At the a hydrogen-like model (on r²SCAN's band mass) level, the Na interstitial in ordered MgSe0.5S0.5 (No. 115) (remark: a hydrogen-like estimate) shows a donor depth below E_c of 0.09 eV and a trap depth of the deepest defect level, relative to the nearest band edge of 0.09 eV.
At the r²SCAN+rVV10, against HSE06's band edges level, the Ni interstitial in trigonal tellurium shows a donor depth below E_c of 0.57 eV and a trap depth of the deepest defect level, relative to the nearest band edge of 0.04 eV.
At the r²SCAN, against HSE06's band edges level, the N interstitial in zirconium(IV) oxide (ZrO2) (No. 29) shows a donor depth below E_c of 3.41 eV, an acceptor ionization energy of 2.73 eV and a trap depth of the deepest defect level, relative to the nearest band edge of 2.73 eV.
At the r²SCAN, against HSE06's band edges level, a Ta dopant on a Mo site in β′-molybdic anhydride shows a donor depth below E_c of 1.59 eV, an acceptor ionization energy of 1.24 eV and a trap depth of the deepest defect level, relative to the nearest band edge of 1.24 eV.
According to r²SCAN+rVV10, against HSE06's band edges, interstitial C in beta-SnS (Cmcm) has a donor depth below E_c of 0.45 eV, an acceptor ionization energy of 0.12 eV and a trap depth of the deepest defect level, relative to the nearest band edge of 0.12 eV.
According to r²SCAN, against HSE06's band edges, a Pd dopant on a Si site in β-carborundum has a donor depth below E_c of 0.99 eV, an acceptor ionization energy of 1.76 eV, a trap depth of the deepest defect level, relative to the nearest band edge of 0.99 eV, a defect emission peak energy of 1.00 eV and a classical energy barrier to non-radiative capture at the defect of 1.04 eV.
At the r²SCAN, against HSE06's band edges level, the S interstitial in triclinic bismuth orthotantalate shows a donor depth below E_c of 2.12 eV, an acceptor ionization energy of 2.05 eV and a trap depth of the deepest defect level, relative to the nearest band edge of 2.05 eV.
At the r²SCAN, against HSE06's band edges level, a Ni dopant on an In site in ZnIn2SnO6 (No. 146) shows a donor depth below E_c of 1.24 eV, an acceptor ionization energy of 1.98 eV and a trap depth of the deepest defect level, relative to the nearest band edge of 1.24 eV.
According to r²SCAN, against HSE06's band edges, a Rh dopant on a Ti site in TiSnO4 (No. 65) has a donor depth below E_c of 2.12 eV, an acceptor ionization energy of 1.88 eV and a trap depth of the deepest defect level, relative to the nearest band edge of 1.52 eV.
According to r²SCAN+rVV10, against HSE06's band edges, Y on Ti's site in Pb2Ti3O8 (C2/m) has a donor depth below E_c of 2.56 eV, an acceptor ionization energy of 0.26 eV and a trap depth of the deepest defect level, relative to the nearest band edge of 0.26 eV.
According to r²SCAN, against HSE06's band edges, the H interstitial in ordered CuAlSe1.5S0.5 (No. 5) has a donor depth below E_c of 1.48 eV, a trap depth of the deepest defect level, relative to the nearest band edge of 0.98 eV, an acceptor ionization energy of 0.98 eV and a ΔE_form(H_i, q = +1) at the VBM of 1.00 eV.
According to a hydrogen-like model (on r²SCAN's band mass), the H interstitial in In4GeSe4 (No. 205) (remark: a hydrogen-like estimate) has a donor depth below E_c of 0.01 eV and a trap depth of the deepest defect level, relative to the nearest band edge of 0.01 eV.
According to a hydrogen-like model (on r²SCAN's band mass), the Li interstitial in InAl2P3 (No. 9) (remark: a hydrogen-like estimate) has a donor depth below E_c of 0.04 eV and a trap depth of the deepest defect level, relative to the nearest band edge of 0.04 eV.
At the a hydrogen-like model (on r²SCAN's band mass) level, the Na interstitial in Y2ScN3 (No. 164) (remark: a hydrogen-like estimate) shows a donor depth below E_c of 0.00 eV and a trap depth of the deepest defect level, relative to the nearest band edge of 0.00 eV.
According to r²SCAN, against HSE06's band edges, a Pd dopant on an Al site in ordered AgAlSe1.5S0.5 (No. 5) has a donor depth below E_c of 1.98 eV, an acceptor ionization energy of 1.23 eV and a trap depth of the deepest defect level, relative to the nearest band edge of 1.23 eV.
At the r²SCAN, against HSE06's band edges level, a Ti dopant on a Hf site in Sr2HfO4 (No. 138) shows a donor depth below E_c of 4.56 eV, an acceptor ionization energy of 4.44 eV and a trap depth of the deepest defect level, relative to the nearest band edge of 0.98 eV.
According to r²SCAN, against HSE06's band edges, the Cl interstitial in lanthanum heptatantalate (LaTa7O19) (No. 188) has a donor depth below E_c of 2.89 eV, a trap depth of the deepest defect level, relative to the nearest band edge of 1.79 eV and an acceptor ionization energy of 1.79 eV.
At the r²SCAN, against HSE06's band edges level, a Ga dopant on a Sn site in La3SnO6 (No. 148) shows a donor depth below E_c of 1.48 eV, an acceptor ionization energy of 1.82 eV and a trap depth of the deepest defect level, relative to the nearest band edge of 1.48 eV.
At the r²SCAN, against HSE06's band edges level, the vanadium interstitial in ordered CdGe0.5Si0.5P2 (No. 82) shows a donor depth below E_c of 0.79 eV, an acceptor ionization energy of 1.76 eV and a trap depth of the deepest defect level, relative to the nearest band edge of 0.81 eV.
At the r²SCAN, against HSE06's band edges level, a Ca dopant on a La site in LaP7 (No. 14) shows a donor depth below E_c of 1.15 eV, an acceptor ionization energy of 0.29 eV and a trap depth of the deepest defect level, relative to the nearest band edge of 0.29 eV.
According to a hydrogen-like model (on r²SCAN+rVV10's band mass), the Ga interstitial in ordered MgSe0.75S0.25 (No. 160) (remark: a hydrogen-like estimate) has a donor depth below E_c of 0.07 eV.
At the r²SCAN, against HSE06's band edges level, the Li interstitial in Lu2TiO5 (No. 63) shows a donor depth below E_c of 0.94 eV and a trap depth of the deepest defect level, relative to the nearest band edge of 0.94 eV.
At the r²SCAN, against HSE06's band edges level, the Zn interstitial in Ba3Lu2O6 (No. 139) shows a donor depth below E_c of 0.51 eV and a trap depth of the deepest defect level, relative to the nearest band edge of 0.51 eV.
According to r²SCAN, against HSE06's band edges, the Br interstitial in magnesium zirconium trioxide (MgZrO3) (No. 161) has a donor depth below E_c of 3.72 eV, an acceptor ionization energy of 2.74 eV and a trap depth of the deepest defect level, relative to the nearest band edge of 2.74 eV.